DFT results

Crystal, Case, Method, Remark, Thermodynamic energy threshold E_thr at 0 K [eV]
the gas-phase dissociative ionization e⁻ + MoMe(CO)2 → Mo(CO)2⁺ + CH3 + 2 e⁻, -, PBE0-D3(BJ)//ωB97X-D3(BJ), not checked against measurements, 9.60
OH⁺ + Co(OH) + 2e⁻ fragmentation channel of gas-phase Co(OH)2 under electron impact, -, r2SCAN-D4//ωB97X-D3(BJ), not checked against measurements, 17.29
gas-phase dissociative ionization e⁻ + InMe(NMe2)2 → In(NMe2)2⁺ + CH3 + 2 e⁻, -, PBE0-D3(BJ)//ωB97X-D3(BJ), not checked against measurements; a ground state's spin is unsure, 8.94
gas-phase dissociative electron attachment e⁻ + AlCpMe2 → AlMe2 + Cp⁻, -, r2SCAN-D4//ωB97X-D3(BJ), not checked against measurements, 1.54
gas-phase electron-impact dissociative ionization B(SiH3) + e⁻ → SiH3⁺ + B + 2e⁻, -, r2SCAN-D4//ωB97X-D3(BJ), not checked against measurements; a structure keeps a stray imaginary mode, 10.84
gas-phase dissociative ionization e⁻ + BH2(vinyl) → BH(vinyl)⁺ + H + 2 e⁻, -, CCSD(T)//ωB97X-D3(BJ), not checked against measurements, 11.38
ionizing collision of an electron with a free CoFCl2 molecule producing CoCl2 + F⁺ + 2e, -, r2SCAN-D4//ωB97X-D3(BJ), not checked against measurements, 21.00
the gas-phase dissociative electron attachment e⁻ + CuCl(C2H4) → Cu(C2H4)⁻ (as loosely held pieces) + Cl, -, B2GP-PLYP-D3(BJ)//ωB97X-D3(BJ), not checked against measurements, 4.23
electron-induced dipolar dissociation of gaseous MgClBr into Br⁻ and MgCl⁺, -, B2GP-PLYP-D3(BJ)//ωB97X-D3(BJ), not checked against measurements, 8.57
"gas-phase dissociative electron attachment e⁻ + Mo(C4H6)(CO)2 → Mo(CO)2⁻ + 1,3-C4H6", ligand: butadiene, B2GP-PLYP-D3(BJ)//ωB97X-D3(BJ), not checked against measurements, 1.91
the gas-phase dissociative ionization e⁻ + SiMeBr3 → SiMeBr2⁺ + Br + 2 e⁻, -, PBE0-D3(BJ)//ωB97X-D3(BJ), not checked against measurements, 11.08
gas-phase electron-impact dissociative ionization e + PtF6 → PtF5⁺ + F + 2e, -, B2GP-PLYP-D3(BJ)//ωB97X-D3(BJ), not checked against measurements, 15.16
gas-phase DEA reaction BHBr + e⁻ → BBr⁻ + H, -, r2SCAN-D4//ωB97X-D3(BJ), not checked against measurements, 2.63
gas-phase dissociative ionization e⁻ + Ru(dmbd)(CO) → Ru(dmbd) + CO⁺ + 2 e⁻, "dmbd: 2,3-dimethylbutadiene", B2GP-PLYP-D3(BJ)//ωB97X-D3(BJ), not checked against measurements, 16.47
gas-phase ion-pair formation e⁻ + MoCl(NMe2) → MoCl⁺ + NMe2⁻ + e⁻, -, r2SCAN-D4//ωB97X-D3(BJ), not checked against measurements, 10.81
electron-induced dipolar dissociation of gaseous CHBr3 into Br⁻ and CHBr2⁺, -, ωB97M-V//ωB97X-D3(BJ), not checked against measurements, 7.31
the gas-phase dissociative ionization e⁻ + SiHMeCl2 → SiHMeCl⁺ + Cl + 2 e⁻, -, r2SCAN-D4//ωB97X-D3(BJ), not checked against measurements, 12.09
electron-induced dipolar dissociation of gaseous InCl2Br into Cl⁻ and InClBr⁺, -, ωB97M-V//ωB97X-D3(BJ), not checked against measurements, 8.03
"dissociative (e,2e) reaction of gas-phase PbOCl2 leading to atomic Cl and rearranged PbOCl⁺", -, CCSD(T)//ωB97X-D3(BJ), not checked against measurements, 10.05
gas-phase electron-impact dissociative ionization e + SiBrI2 → SiBrI⁺ + I + 2e, -, B2GP-PLYP-D3(BJ)//ωB97X-D3(BJ), not checked against measurements, 10.41
dissociative attachment process e + MoI3 → I⁻ + MoI2 in the gas phase, -, r2SCAN-D4//ωB97X-D3(BJ), not checked against measurements, -0.34
ionizing collision of an electron with a free HfCl2Br2 molecule producing HfCl2Br + Br⁺ + 2e, -, B2GP-PLYP-D3(BJ)//ωB97X-D3(BJ), not checked against measurements, 16.28
the gas-phase dissociative ionization e⁻ + NCl2 → NCl + Cl⁺ + 2 e⁻, -, B2GP-PLYP-D3(BJ)//ωB97X-D3(BJ), not checked against measurements, 14.72
ionizing collision of an electron with a free OsOCl2 molecule producing OsCl2 + O⁺ + 2e, -, PBE0-D3(BJ)//ωB97X-D3(BJ), not checked against measurements, 19.45